DFT results

Q: What does PBEsol give for a neutral O interstitial in TiTaC2 [R-3m] (28-atom cell, from the pure elements)?
A: The defect formation energy is 1.93 eV.

Task: estimate the PBEsol result for a neutral Mg vacancy (V_{Mg}) in wurtzite magnesium telluride (36-atom supercell, Te-rich conditions).
Answer: defect formation energy 2.43 eV

Q: What does LAK give for a neutral Mg vacancy (V_{Mg}) in magnesium thioaluminate [Fd-3m, cubic] (supercell size: 28 atoms, reference: pure elements) (remark: doubtful: it includes the strain energy of another functional's geometry)?
A: The defect formation energy is 5.74 eV.

Q: What does PBEsol give for a neutral O vacancy (V_{O}) in BaO6SrTiZr [F-43m, cubic] (supercell size: 30 atoms, reference: pure elements)?
A: The defect formation energy is 6.04 eV.

Q: What does MACE-MPA-0 (machine-learned potential) give for neutral Li in an interstitial position (Li_{i}) in strontium titanium oxide [P4mm, tetragonal] (supercell size: 40 atoms, reference: pure elements)?
A: The defect formation energy is 0.50 eV.

Q: What does PBE give for a neutral In vacancy (V_{In}) (site 1 of 3) in AlIn5N6 [R3, rhombohedral] (supercell size: 24 atoms, reference: pure elements) (remark: doubtful: it includes the strain energy of another functional's geometry)?
A: The defect formation energy is 5.67 eV.

Task: estimate the PBE+D3(BJ) result for a neutral Sb vacancy (V_{Sb}) (site 3 of 3) in BiSb3Se2Te4 [Cm, monoclinic] (supercell size: 30 atoms, reference: pure elements).
Answer: defect formation energy 2.18 eV

Q: What does LDA give for a neutral B vacancy in a sheet of BP (32-atom cell, P-rich) (remark: doubtful: it includes the strain energy of another functional's geometry)?
A: The defect formation energy is 4.40 eV.

Task: estimate the rev-vdW-DF2 result for a neutral Se vacancy (V_{Se}) (site 4 of 4) in MoReS2Se2 [P1, triclinic] (supercell size: 24 atoms, reference: pure elements) (remark: doubtful: it includes the strain energy of another functional's geometry).
Answer: defect formation energy 1.39 eV

Task: estimate the r²SCAN result for a neutral O vacancy (V_{O}) (site 1 of 4) in O8Ti3Zr [P2, monoclinic] (supercell size: 24 atoms, reference: pure elements).
Answer: defect formation energy 6.02 eV

Task: estimate the PET-OMat-S (machine-learned potential) result for a neutral Si vacancy (V_{Si}) (site 1 of 2) in HfO8Si2Zr [I-4m2, tetragonal] (supercell size: 36 atoms, reference: pure elements).
Answer: defect formation energy 14.63 eV

Task: estimate the PET-MAD-S 1.6 (machine-learned potential) result for a neutral vanadium-on-Nb antisite in CNbV [P3m1, trigonal] (supercell size: 27 atoms, reference: pure elements).
Answer: defect formation energy 0.06 eV

Task: estimate the TPSS result for a neutral Zn vacancy in PbZnO2 [P4/nmm] (32-atom cell, from the pure elements) (remark: doubtful: it includes the strain energy of another functional's geometry).
Answer: defect formation energy 2.91 eV

Task: estimate the rev-vdW-DF2 result for a neutral Se vacancy (next to 3 Sb) in GeBiSbSe4 [R3m] (28-atom cell, from the pure elements).
Answer: defect formation energy 1.65 eV

Task: estimate the PBE+D3(BJ) result for a neutral Te-on-S antisite (Te_{S}) (site 1 of 4) in Mo3S4Te4Ti [P3m1, trigonal] (supercell size: 36 atoms, reference: pure elements).
Answer: defect formation energy 0.74 eV

Q: What does WC give for a neutral Ge vacancy (V_{Ge}) in niobium digermanide [P3_212, trigonal] (27-atom supercell, Nb-rich conditions) (remark: doubtful: it includes the strain energy of another functional's geometry)?
A: The defect formation energy is 1.23 eV.

Task: estimate the SevenNet-l3i5 (machine-learned potential) result for a neutral Ge vacancy (V_{Ge}) (site 2 of 9) in Ge9Si [Cm, monoclinic] (30-atom supercell, Si-rich conditions).
Answer: defect formation energy 1.56 eV

Task: estimate the LAK result for a neutral Al vacancy (site 2 of 6) in TaNbMo2Al12 [Pmmm] (32-atom cell, from the pure elements) (remark: doubtful: it includes the strain energy of another functional's geometry).
Answer: defect formation energy 0.89 eV

Q: What does rVV10 give for a neutral W vacancy (next to 6 Te) in WSTe [P-6m2] (36-atom cell, from the pure elements)?
A: The defect formation energy is 1.86 eV.

Task: estimate the PET-MAD-S 1.6 (machine-learned potential) result for a neutral La vacancy (V_{La}) in H6KLaZn [P3m1, trigonal] (supercell size: 54 atoms, reference: pure elements).
Answer: defect formation energy 5.10 eV

Task: estimate the rev-vdW-DF2 result for a neutral N interstitial in rock-salt VC [Fm-3m] (32-atom cell, V-rich) (remark: doubtful: it includes the strain energy of another functional's geometry).
Answer: defect formation energy 4.56 eV

Task: estimate the BLYP result for a neutral W vacancy (V_{W}) (site 2 of 2) in tungsten mononitride [P6_3/mmc, hexagonal] (32-atom supercell, N-rich conditions) (remark: doubtful: it includes the strain energy of another functional's geometry).
Answer: defect formation energy -3.10 eV

Q: What does PBEsol give for a neutral Zr vacancy (V_{Zr}) in HfN2Zr [P4/mmm, tetragonal] (referenced to the elemental phases, 32 atoms per supercell, biaxial ε_∥ = +1% in (001)) (remark: doubtful)?
A: The defect formation energy is 3.30 eV.

Q: What does MACE-MPA-0 (machine-learned potential) give for a neutral Y self-interstitial (Y_{i}) in N2ScY [C2/m, monoclinic] (supercell size: 32 atoms, reference: pure elements)?
A: The defect formation energy is 5.50 eV.

Q: What does WC give for neutral B in an interstitial position (B_{i}) in tantalum diphosphide [I4/mmm, tetragonal] (27-atom supercell, P-rich conditions) (remark: doubtful: it includes the strain energy of another functional's geometry)?
A: The defect formation energy is 2.69 eV.

Task: estimate the LDA result for a neutral Si vacancy (V_{Si}) (site 2 of 5) in Ge3Si5 [Cm, monoclinic] (32-atom supercell, Ge-rich conditions) (remark: doubtful: it includes the strain energy of another functional's geometry).
Answer: defect formation energy 3.55 eV

Task: estimate the PBEsol result for a neutral Ce-on-Al antisite (Ce_{Al}) in MgCu2-type cerium dialuminide (24-atom supercell, Al-rich conditions).
Answer: defect formation energy 3.04 eV

Task: estimate the r²SCAN result for a neutral As vacancy (V_{As}) in Al3AsPSb [P3m1, trigonal] (supercell size: 24 atoms, reference: pure elements).
Answer: defect formation energy 4.40 eV

Q: What does LDA give for a neutral Si vacancy (V_{Si}) in CoNi3Si8 [Pm-3m, cubic] (supercell size: 24 atoms, reference: pure elements) (remark: doubtful: it includes the strain energy of another functional's geometry)?
A: The defect formation energy is 1.92 eV.

Q: What does MACE-MPA-0 (machine-learned potential) give for a neutral Sb vacancy (V_{Sb}) in Li2NbO6Sb [R-3, rhombohedral] (supercell size: 40 atoms, reference: pure elements) (remark: doubtful: the cells may differ in a second way, such as a distortion that only some of them made, so their differences needn't come from the stated change)?
A: The defect formation energy is 11.12 eV.

Q: What does PET-OMat-S+D3(BJ) (machine-learned potential) give for a neutral Ti vacancy (V_{Ti}) (site 1 of 2) in HfO8Ti3 [C222, orthorhombic] (supercell size: 36 atoms, reference: pure elements)?
A: The defect formation energy is 15.23 eV.

Q: What does PBE+D3(BJ) give for a neutral S vacancy (V_{S}) (next to 3 Hf) in HfS4Zr [P-3m1, trigonal] (supercell size: 24 atoms, reference: pure elements) (remark: doubtful)?
A: The defect formation energy is 4.26 eV.